Computed values

## low-density a-InGaZnO$_4$ model with ρ = 5.53 g·cm⁻³, Ga atom (bonded to 4 O; to 5 O without the defect; 2.44 Å from the defect) at an O vacancy holding one H (charge +1; as H on metal; the missing O was bonded to 3 Ga and 1 Zn; nearest metals Ga at 2.1 Å, Zn at 2.2 Å, Ga at 2.4 Å, Ga at 2.5 Å and Ga at 3.1 Å)
r²SCAN results
remark: not checked against measurements; a learned potential made the glass; the structure isn't a minimum in HSE06; without the cell's charged background, about 0.2 eV higher per unit of positive charge; with the core hole its sign may differ
initial-state Ga 1s binding-energy shift (relative to its element's mean in the defect-free film): 0.00 eV
initial-state Ga 1s binding-energy shift (relative to the same atom without the defect): 0.46 eV